- atomic Cl adsorbed on Si-terminated tetragonal MoSi2(112) precovered with 16.9 F per nm², 1.24 nm² cell: rev-vdW-DF2 (remark: the surface itself rearranges; the layer rearranges into a higher form than its reference, and a lower one may exist; the layer has a lower arrangement that the search missed; may include a further rebuilding of the surface) d_min(Cl–Si), adsorbate Cl to surface Si 2.06 Å